Simulation summary

Crystal	Space group	Functional	Volume per atom [A^3/atom]
NaHg2SI	P4/mmm	GGA-PBE	31.8
Sb$_2$AsClBr$_2$	Pmn2$_1$	MACE-MPA-0+D3(BJ) (machine-learned potential)	28.7